We ran r²SCAN on WMo2 (P-3m1) (-1% (0001) biaxial strain) and found that its V/N is 15.6 Å³ per atom.
When Li8GeO6 (R-3) (+1.6% (0001) biaxial strain) is calculated with GLLB-SC, the calculated E_gap is 6.98 eV.